DFT results

At the r²SCAN level, Y5Cu2In [I4/mcm] shows a n(In 5p) per atom summed over filled states of 2.7 and an occupied In 5p band center relative to the Fermi level of -1.53 eV.
At the r2SCAN+U level, GdCrRuO6 [Cc, #9] shows a n(Ru 4d) per atom summed over filled states of 5.5, a band center ε_4d − E_VBM of occupied Ru states of -4.26 eV, a n(O 2p) per atom summed over filled states of 4.8 and a band center ε_2p − E_VBM of occupied O states of -3.30 eV.
According to r²SCAN, VTe4O12 [P1, #1] has a n(V 3d) per atom summed over filled states of 3.0, a band center ε_3d − E_VBM of occupied V states of -3.44 eV, a n(Te 5s) per atom summed over filled states of 1.1, a band center ε_5s − E_VBM of occupied Te states of -9.70 eV, a n(Te 5p) per atom summed over filled states of 1.5 and a band center ε_5p − E_VBM of occupied Te states of -6.30 eV.
At the r²SCAN level, TaNi6Zn [P-6m2] shows a n(Ta 5d) per atom summed over filled states of 4.1, an occupied Ta 5d band center relative to the Fermi level of -3.40 eV, a n(Ni 3d) per atom summed over filled states of 8.9, an occupied Ni 3d band center relative to the Fermi level of -1.93 eV, a n(Zn 3d) per atom summed over filled states of 10 and an occupied Zn 3d band center relative to the Fermi level of -7.20 eV.
According to r²SCAN, PdPt9Sb2 [P4/mmm, #123] has a n(Sb 5p) per atom summed over filled states of 3.0 and an occupied Sb 5p band center relative to the Fermi level of -5.78 eV.
According to r2SCAN+rVV10, CuBi2 [C2/m, #12] has a n(Cu 3d) per atom summed over filled states of 9.7, an occupied Cu 3d band center relative to the Fermi level of -3.51 eV, a n(Bi 6s) per atom summed over filled states of 1.9, an occupied Bi 6s band center relative to the Fermi level of -10.98 eV, a n(Bi 6p) per atom summed over filled states of 3.2 and an occupied Bi 6p band center relative to the Fermi level of -3.12 eV.
According to r²SCAN, BaAl2SiS6 [P1, #1] has a n(Ba 5p) per atom summed over filled states of 6.0, a band center ε_5p − E_VBM of occupied Ba states of -12.21 eV, a n(Al 3p) per atom summed over filled states of 1.6, a n(Si 3p) per atom summed over filled states of 2.2, a n(S 3p) per atom summed over filled states of 4.8 and a band center ε_3p − E_VBM of occupied S states of -1.96 eV.
According to r²SCAN, Ba3Al2N4 [Pnna] has a n(Ba 5p) per atom summed over filled states of 5.9, a band center ε_5p − E_VBM of occupied Ba states of -12.50 eV, a n(Al 3p) per atom summed over filled states of 1.0, a band center ε_3p − E_VBM of occupied Al states of -2.69 eV, a n(N 2p) per atom summed over filled states of 4.6 and a band center ε_2p − E_VBM of occupied N states of -1.71 eV.